First-principles data

breakdown of Ir(CO)$_{3}$ already adsorbed on iridium (211) into Ir(CO)$_{2}$* and CO* / harmonic transition-state theory on optB88-vdW//rev-vdW-DF2 (remark: the same calculation in rev-vdW-DF2 missed its lab check on barriers) / log10 k$_{f}$(200 °C) in s⁻¹ 12.3 / log10 k$_{f}$(300 °C) in s⁻¹ 12.4 / log10 k$_{f}$(400 °C) in s⁻¹ 12.5 / lg(k$_{rev}$/s⁻¹) at 300 °C, site-normalised, unit coverages 5.8
the reaction Mo((CH3)3CN)2(N(CH3)2)2* → Mo((CH3)3CN)(N(CH3)2)2* + (CH3)3CN* on Mo(110) precovered with 2.3 (CH3)3CN per nm², 1.75 nm² cell / harmonic transition-state theory on r2SCAN+rVV10//rev-vdW-DF2 (remark: the same calculation in rev-vdW-DF2 missed its lab check on clean surfaces' barriers; may be too fast, as any rise to the separated fragments isn't counted) / log10 k$_{f}$(200 °C) in s⁻¹ 4.0 / log10 k$_{f}$(300 °C) in s⁻¹ 5.5 / log10 k$_{f}$(400 °C) in s⁻¹ 6.5 / log10(reaction probability per collision from the gas) at 300 °C, site blocking by the layer ignored -0.2
breakdown of COOH already adsorbed on rhodium (111) into CO* and OH* / harmonic transition-state theory on optB88-vdW//rev-vdW-DF2 (remark: the same calculation in rev-vdW-DF2 missed its lab check on barriers) / log10 k$_{f}$(200 °C) in s⁻¹ 9.0 / log10 k$_{f}$(300 °C) in s⁻¹ 9.8 / log10 k$_{f}$(400 °C) in s⁻¹ 10.4 / lg(k$_{rev}$/s⁻¹) at 300 °C, site-normalised, unit coverages 4.3
the reaction SiHCl3* → SiCl3* + H* on Ru(0001) / harmonic transition-state theory on rev-vdW-DF2 (remark: this method missed its lab check on barriers; it probably has a faster way to split; the saddle is mainly another motion than the bond's breaking) / log10 k$_{f}$(200 °C) in s⁻¹ 11.0 / log10 k$_{f}$(300 °C) in s⁻¹ 11.3 / log10 k$_{f}$(400 °C) in s⁻¹ 11.4 / lg(k$_{rev}$/s⁻¹) at 300 °C, site-normalised, unit coverages -7.0 / log10 of the reaction probability per gas-surface collision at 300 °C -0.5
CH$_{3}$Br(a) → CH$_{3}$(a) + Br(a) on the Si-terminated (112) face of the tetragonal polymorph of MoSi$_{2}$ / harmonic transition-state theory on r2SCAN+rVV10//rev-vdW-DF2 (remark: the same calculation in rev-vdW-DF2 missed its lab check on barriers) / log10 k$_{f}$(200 °C) in s⁻¹ 5.6 / log10 k$_{f}$(300 °C) in s⁻¹ 6.7 / log10 k$_{f}$(400 °C) in s⁻¹ 7.5 / lg(k$_{rev}$/s⁻¹) at 300 °C, site-normalised, unit coverages -14.4 / log10 of the reaction probability per gas-surface collision at 300 °C -4.0
dissociation of Ni(acac)2* into Ni(CH$_{3}$C(O)CHC(CH$_{2}$)O)(acac)* and H* on the Ni(111) surface, acac: acetylacetonate / harmonic transition-state theory on RPBE//rev-vdW-DF2 (remark: the reactant is unbound in this method, so this means little) / log10 k$_{f}$(200 °C) in s⁻¹ 10.5 / log10 k$_{f}$(300 °C) in s⁻¹ 11.1 / log10 k$_{f}$(400 °C) in s⁻¹ 11.5
N(CH$_{3}$)$_{2}$* → CH$_{3}$N* + CH$_{3}$* on the Al-terminated γ-TiAl (110) surface / harmonic transition-state theory on rev-vdW-DF2 (remark: this method missed its lab check on barriers) / log10 k$_{f}$(200 °C) in s⁻¹ -5.5 / log10 k$_{f}$(300 °C) in s⁻¹ -2.1 / log10 k$_{f}$(400 °C) in s⁻¹ 0.2 / lg(k$_{rev}$/s⁻¹) at 300 °C, site-normalised, unit coverages -9.1
the reaction (Cp)* → cyclo[CCHCHCHCH]* + H* on Ni/Si-terminated NiSi(111) precovered with 13.0 Si per nm², 1.16 nm² cell / harmonic transition-state theory on RPBE//rev-vdW-DF2 / log10 k$_{f}$(200 °C) in s⁻¹ 4.8 / log10 k$_{f}$(300 °C) in s⁻¹ 6.6 / log10 k$_{f}$(400 °C) in s⁻¹ 8.0 / lg(k$_{rev}$/s⁻¹) at 300 °C, site-normalised, unit coverages 3.2
reaction Al(iPr-amd)(CH3)* → Al(iPr-amd)* + CH3* on Cu(111), iPr-amd: N,N'-diisopropylacetamidinate / harmonic transition-state theory on rev-vdW-DF2 (remark: this method missed its lab check on barriers) / log10 k$_{f}$(200 °C) in s⁻¹ 6.3 / log10 k$_{f}$(300 °C) in s⁻¹ 7.5 / log10 k$_{f}$(400 °C) in s⁻¹ 8.3 / lg(k$_{rev}$/s⁻¹) at 300 °C, site-normalised, unit coverages 10.4
the reaction Ni(CH3NC(CH2)NCH3)* → Ni* + CH3NC(CH2)NCH3* on Si-terminated NiSi2(111) / harmonic transition-state theory on optB88-vdW//rev-vdW-DF2 (remark: the same calculation in rev-vdW-DF2 missed its lab check on barriers) / log10 k$_{f}$(200 °C) in s⁻¹ 3.9 / log10 k$_{f}$(300 °C) in s⁻¹ 5.4 / log10 k$_{f}$(400 °C) in s⁻¹ 6.5 / lg(k$_{rev}$/s⁻¹) at 300 °C, site-normalised, unit coverages 2.9
surface reaction Al(C$_{2}$H$_{5}$)$_{2}$Cl_ads → Al(C$_{2}$H$_{5}$)Cl_ads + C$_{2}$H$_{5}$_ads on RuAl(100), Al termination / harmonic transition-state theory on rev-vdW-DF2 (remark: this method missed its lab check on barriers; the saddle has no imaginary mode on a rigid slab) / log10 k$_{f}$(200 °C) in s⁻¹ 5.3 / log10 k$_{f}$(300 °C) in s⁻¹ 6.7 / log10 k$_{f}$(400 °C) in s⁻¹ 7.6 / lg(k$_{rev}$/s⁻¹) at 300 °C, site-normalised, unit coverages 8.9 / log10 of the reaction probability per gas-surface collision at 300 °C 0.0
CoH* + H* → Co* + H$_{2}$* on Co/Si-terminated CoSi(100) / harmonic transition-state theory on optB88-vdW//rev-vdW-DF2 (remark: the same calculation in rev-vdW-DF2 missed its lab check on barriers; no saddle was found on the path) / log10(k$_{f}$/s⁻¹) at 200 °C, per site at unit coverages 9.2 / log10(k$_{f}$/s⁻¹) at 300 °C, per site at unit coverages 10.1 / log10(k$_{f}$/s⁻¹) at 400 °C, per site at unit coverages 10.7 / lg(k$_{rev}$/s⁻¹) at 300 °C, site-normalised, unit coverages 11.9
surface reaction CHOH(ads) → COH(ads) + H(ads) on ScSi(010) with mixed Sc/Si termination (c < a < b) / harmonic transition-state theory on optB88-vdW//rev-vdW-DF2 (remark: the same calculation in rev-vdW-DF2 missed its lab check on barriers) / log10 k$_{f}$(200 °C) in s⁻¹ 4.6 / log10 k$_{f}$(300 °C) in s⁻¹ 6.2 / log10 k$_{f}$(400 °C) in s⁻¹ 7.3